Calculated properties

A neutral Si vacancy (site 5 of 5) in SiGe (space group Cm) (30-atom cell, Si-rich) was studied in MACE-MPA-0 (machine-learned potential), where its defect formation energy equals 2.26 eV.